Task: estimate the r²SCAN ΔSCF on r²SCAN+rVV10 geometries result for a B atom (bonded to 3 F, and to O of the surface) of intact adsorbed BF3 on amorphous HfO2 surface with F at an areal density of 6.7 atoms/nm² (coverage 0.84 per nm²) (remark: not checked against measurements; one small patch, and a learned potential made the glass; the surface is metastable, as it has a lower form).
Answer: B 1s chemical shift referenced to the boron atom bonded to 3 F in the free BF3 molecule -3.08 eV, B 1s initial-state shift vs. B bound to 3 F in BF3(g) -0.54 eV and final-state effect on the B 1s core-electron binding energy shift from B bonded to 3 F in gaseous BF3 -2.54 eV

Q: What does HISS give for a substitutional Sb at a Si dangling-bond site with two C and one N back bonds near the nitrided SiO2/4H-SiC(11-20) interface (0.7 Å into the 4H-SiC from interface 2) (remark: one site in one model; one charge is only metastable; the same calculation in HSE06 missed its lab check)?
A: The thermodynamic transition level ε(0/-1) relative to the 4H-SiC valence band maximum is 4.42 eV and the thermodynamic transition level ε(-1/-2) relative to the 4H-SiC valence band maximum is 4.47 eV.

Task: estimate the r²SCAN result for the 60 Ga atoms in a-GaZnO (Ga:Zn = 5:1) (defect-free, quenched sample 7) (remark: such values missed their lab check; a learned potential made the glass).
Answer: absolute gallium-71 quadrupolar coupling C_Q averaged over all gallium atoms 16.8 MHz, mean abs(C_Q) of ⁷¹Ga (41 sites, Ga–O CN = 4) 16.3 MHz, mean abs(C_Q) of ⁷¹Ga (16 sites, Ga–O CN = 5) 17.3 MHz and mean abs(C_Q) of ⁷¹Ga (3 sites, Ga–O CN = 6) 21.9 MHz

Task: estimate the PBE0-D3(BJ) on r²SCAN+rVV10 geometries result for the reaction W-O + HCl → W-Cl + H-O of one molecule with one W-O bond in a-WO3 (lowest found in a search over such bonds) (remark: the same calculation in r2SCAN+rVV10 missed its lab check on reaction energies; a learned potential made the glass; its cells are open ones, with large voids; the search is unsure in glasses with a metal).
Answer: energy of the product minus that of the free molecule plus the empty glass -0.96 eV

Q: What does optB86b-vdW on r²SCAN geometries give for Ni migration by the vacancy mechanism in IrSi (space group Pnma) (on Ir's site, paired with a vacancy of Ir, axes b < a < c) (remark: the same calculation in r2SCAN missed its lab check; an upper bound)?
A: The Ea for diffusion at constant cv is 2.70 eV.

Q: What does r²SCAN with a full core hole give for an O atom (neighbours Ga at 1.79 Å (which has 4 O), In at 2.05 Å (5 O), In at 2.22 Å (6 O)) in amorphous In-Ga-Zn-O (In:Ga:Zn = 4:1:1) (defect-free, quenched sample 5, 1 eV broadening, energy scale calibrated to ZnO's measured peak) (remark: such values missed their lab check; a learned potential made the glass)?
A: The O K-edge absorption onset at a cross section of 0.25 Mb is 531.96 eV, the E_centroid (O K-edge XAS, 528–548 eV) is 538.73 eV, the O K-edge XAS peak position (1st of 2 peaks) is 533.8 eV and the O K-edge NEXAFS peak energy (2nd peak out of 2) is 545.3 eV.

Task: estimate the HISS result for O_i point defect near the interface of a-Al2O3 on a-In3GaZn2O8 (2.4 Å into the amorphous In3GaZn2O8 from interface 1, bonded to 2 Ga + 1 O at charge +2, bonded to 2 Ga + 1 Zn at charge -2, Fermi level at the VBM of amorphous In3GaZn2O8, against O2 molecules) (remark: one site in one model; not converged with the cell's size; its depth differs with its charge; not checked against measurements).
Answer: ΔEf, charge state -2 5.33 eV

Q: What does PBE0-D3(BJ)/SMD//B3LYP-D4 with no outer waters give for the aqueous half-reaction [TiOCl2(OH)(H2O)2]⁻ + H⁺ + e⁻ → [TiCl2(OH)2(H2O)2]⁻ (remark: the same calculation in ωB97M-V/SMD missed its lab check; the method's mean absolute error on like measurements is 0.38 V)?
A: The standard reduction potential E° versus the standard hydrogen electrode is -0.23 V.

Task: estimate the PBEsol (partly with r²SCAN force constants) + T-matrix and Boltzmann transport result for a substitutional sodium impurity at the boron site in cubic boron arsenide (space group F-43m) (charge -2, Na relaxed off the site, like an interstitial beside a vacancy, no free-carrier scattering, 1e20 defects/cm³) (remark: the same calculation in r2SCAN missed its lab check on dopants that give free carriers; from a small supercell, whose images affect the defect strongly; rough, as a distortion around the defect is nearly unstable).
Answer: average inverse relaxation time for phonon-defect scattering at 1.5 THz 4.5 ns⁻¹, average inverse relaxation time for phonon-defect scattering at 2 THz 170 ns⁻¹, average inverse relaxation time for phonon-defect scattering at 3 THz 160 ns⁻¹, average inverse relaxation time for phonon-defect scattering at 4 THz 150 ns⁻¹, average inverse relaxation time for phonon-defect scattering at 6 THz 96 ns⁻¹ and average inverse relaxation time for phonon-defect scattering at 8 THz 91 ns⁻¹

Task: estimate the r²SCAN result for an O atom (neighbours Zn at 1.96 Å (which has 5 O), Zn at 1.99 Å (4 O), Zn at 2.01 Å (4 O), In at 2.08 Å (4 O); 2.57 Å from the defect) at an O vacancy holding one H (charge -1; as H on metal; the missing O was bonded to 2 In and 1 Zn; nearest metals In at 1.7 Å, Zn at 1.8 Å, In at 2.6 Å, Zn at 2.8 Å and In at 3.0 Å) in a-InZnO (In:Zn = 1:5) (remark: not checked against measurements; a learned potential made the glass; it may ionize in a larger cell; metals trap two of the electrons, and in HSE06 such forms are almost never as stable as charge +1; without the cell's charged background, about 0.2 eV higher per unit of positive charge; with the core hole its sign may differ).
Answer: O 1s XPS binding energy shift (initial-state approximation) referenced to the mean of all O sites in the defect-free film -0.39 eV and initial-state oxygen 1s core-electron binding energy minus that of the same atom without the defect -0.46 eV

Q: What does r²SCAN+rVV10 give for a Br atom (bonded to 2 Zn of the surface) of reacted HBr (split into Br (on Zn) and H (on O)) on bare wurtzite ZnO(10-10) (coverage 0.75 per nm²) (remark: other products may be lower)?
A: The d_min(Br_ads–Zn_surf) is 2.43 Å, the maximum Br–Zn bond distance to the substrate is 2.59 Å and the Δz above the uppermost heavy atom of the adsorbate-free surface is 2.0 Å.

Q: What does r²SCAN+rVV10 give for a surface Ga atom (bonded to 3 O, and to N of the adsorbate; 0.1 Å below the adsorbate-free surface's top heavy atom; one of 2 alike) beside intact adsorbed SiMe2(NMe2)2 on bare (010)-oriented β-Ga2O3 surface (coverage 0.73 per nm²) (remark: the surface is metastable, as it has a lower form; at best metastable, as a reacted form is lower)?
A: The length of the shortest gallium–oxygen bond is 1.77 Å, the longest Ga–O bond is 1.85 Å and the Ga–N bond length to the adsorbate is 2.09 Å.

Q: What does HSE06 give for a substitutional magnesium impurity at the hafnium site complexed with a substitutional tungsten impurity at the hafnium site in HfZrO4 (HZO) (space group Pc) (polar orthorhombic phase, Hf and Zr in alternate (001) planes, charge +1, spin 1/2, about C1 symmetry, nucleus: O with 2 Zr at 2.06 to 2.18 Å, 1 Hf at 2.07 Å and 1 Mg at 2.38 Å, 2.81 Å from the atom with the most spin)?
A: The Fermi contact hyperfine coupling a_iso of ¹⁷O is -5.80 MHz, the ¹⁷O anisotropic hfi parameter (A∥ − a)/2 is -4.09 MHz, the ¹⁷O NQCC is -1.21 MHz, the η_EFG is 0.55, the N↑ − N↓ in the atom's Voronoi cell is 0.021 electrons and the PAW-sphere s spin population of the atom is 0.001 electrons.

Task: estimate the rev-vdW-DF2 result for CH3 adsorbed on Al-terminated θ-CuAl2(001) precovered with 3.8 (Cp) per nm² (1.83 nm² cell) (remark: this method missed its lab check on clean surfaces; the surface itself rearranges; the search may have missed a lower arrangement of the layer).
Answer: adsorbate binding energy (negative = attractive) -1.71 eV

Task: estimate the RPBE//rev-vdW-DF2 result for the dissociation of adsorbed CH3OH into adsorbed CH2OH and H on Br-precovered Mo(321) (6.3 Br atoms per nm²) (1.11 nm² cell) (remark: not checked against measurements; the layer rearranges into a higher form than its reference, and a lower one may exist).
Answer: reaction energy relative to isolated adsorbed species, without coadsorbate interactions 0.31 eV

Q: What does r²SCAN+rVV10 give for a shorted capacitor of polar (Pca21) HfO2 (001) between W(110) electrodes (8 cation planes thick, bcc W strained to fit the film, abrupt single-domain model, polarization counted from cubic fluorite, with 1/2 O removed for each outermost cation at its top interface, polarized toward the top interface, planes counted from the interface that the polarization points away from) (remark: not checked against measurements)?
A: The average cation charge from Bader analysis in cation layer 1 is 2.43 e, the average cation charge from Bader analysis in cation layer 2 is 2.66 e, the average cation charge from Bader analysis in cation layer 3 is 2.66 e, the average cation charge from Bader analysis in cation layer 4 is 2.66 e, the average cation charge from Bader analysis in cation layer 5 is 2.66 e and the average cation charge from Bader analysis in cation layer 6 is 2.66 e.